| compound | symmetry | case | theory | remark | result | expt. |
|---|---|---|---|---|---|---|
| dizirconium silicide (Zr2Si) | I4/mcm, tetragonal | Li_{Si}, 1 in 8 | BEEF-vdW | - | substitution energy E_sub 3.30 eV | - |
| MgHfPtZn | F-43m, cubic | - | PET-OMAD-S (machine-learned potential) | - | Hill shear modulus 48.63 GPa; Hill-averaged Young's modulus 129.8 GPa; C11 164.7 GPa; C12 114.5 GPa; C44 75.58 GPa; Poisson's ratio (Voigt–Reuss–Hill average) 0.335 | - |
| SnGe2(0 0 1) surface | Imma, orthorhombic | 9.0 Å film, hydrogen-capped | HSEsol | - | computed band gap 0.86 eV | - |
| Ba2ScBiO6 | R-3, rhombohedral | Li_{i}×, 30-atom cell, from the pure elements | DFT-PBEsol | - | defect formation enthalpy ΔHf 0.01 eV | - |
| Ti2Ge(0 0 1) surface | I4/mmm, tetragonal | 7.1 Å film | r2SCAN+SOC | - | DOS within ~0.2 eV of EF 1.349 states/eV per atom | - |
| wurtzite GaN | P63mc | - | DFT (LDA) | - | computed largest spacing between adjacent energy levels near the Fermi level 1.890 eV; computed energy separation between the highest filled and lowest empty states 1.890 eV | band gap 3.4 eV (hexagonal) |
| Ta6Ni7 | R-3m | - | DFT-PBEsol | - | C33 422.7 GPa; C44 91.76 GPa; Poisson's ratio (Voigt–Reuss–Hill average) 0.301; longitudinal wave velocity of the polycrystalline aggregate 5.192 km s⁻¹; aggregate shear-wave velocity VS 2.768 km s⁻¹; θD from the mean sound velocity 387.3 K | - |
| Cr2AlC MAX phase | P63/mmc | Si substituting for Cr, 1 in 16 | TM | doubtful | DOS within ~0.4 eV of EF 0.619 states/eV per atom; spin polarisation in the vicinity of the Fermi level 14.78 %; net spin magnetic moment per cell 8.388 μ_B; maximum site-projected spin moment 1.565 μ_B | - |
| cubic perovskite strontium ferrate(IV) | Pm-3m, cubic | Sb_{Fe}, 1 in 7 | DFT-PBEsol | - | substitution energy E_sub -0.09 eV | - |
| Sr3Cr2O8 | C2, monoclinic | Va_{Sr}× (10-fold site), 26-atom cell | DFT-r2SCAN | doubtful: the cell, or its vacuum, may be too small for this result | average outward displacement of the defect's nearest neighbors 0.048 Å | - |
| Sc7Te | Cmcm, orthorhombic | P_{Te}, 1 in 4 | DFT-PBEsol | doubtful: it relaxed to a cell whose proportions differ from the given one's by over 8% | DOS within ~0.4 eV of EF 1.336 states/eV per atom | - |
| LaAg4Zn8 | C2/m, monoclinic | Zn_{i}×, 26-atom cell | DFT-PBEsol | - | greatest distance moved by any host atom 2.685 Å | - |
| Sc3PtC | Imma | neutral Pt-on-Sc antisite (15-fold site), 30-atom cell | r2SCAN-L | - | DOS within ~0.4 eV of EF 0.689 states/eV per atom | - |
| BaIrPtS2O4 | C2, monoclinic | - | SevenNet-0 (machine-learned potential) | - | bulk elastic modulus 63 GPa | - |
| GaSe2 | P-1, triclinic | 2D sheet, 1 layer | r2SCAN+D3(BJ) | - | electron affinity (EA) 3.81 eV | - |
| Ta4AlSi(1 0 0) surface | I422, tetragonal | 9.3 Å film | SOGGA | doubtful: it includes the strain energy of another functional's geometry | surface energy γ 3.22 J m⁻² | - |